DFT results

1. Sr3HfTi2O9 (P4/mmm), +2% biaxial strain in the (001) plane, other dimensions held: DFT-PBE calculated smallest direct gap 2.087 eV